formula & space group & method & atomic volume [Å³ per atom] \\
\hline
LiAu$_{3}$Ga$_{3}$ & R$\bar{3}$, No. 148 & r2SCAN & 18.2 \\